{"formula": "NiZr₅Sb₃", "sg": "P6₃/mcm", "xc": "r²SCAN", "modulus of elasticity in shear [GPa]": 69, "modulus of elasticity in tension [GPa]": 174}
{"formula": "VSmSb₃", "sg": "Pbcm", "xc": "r²SCAN", "modulus of elasticity in shear [GPa]": 43, "modulus of elasticity in tension [GPa]": 107}
{"formula": "Sn₃AgZr₅", "sg": "P6₃/mcm", "xc": "r²SCAN", "modulus of elasticity in shear [GPa]": 59, "modulus of elasticity in tension [GPa]": 151}
{"formula": "FeBe", "sg": "P4/mmm", "xc": "r²SCAN", "modulus of elasticity in shear [GPa]": 89, "modulus of elasticity in tension [GPa]": 224}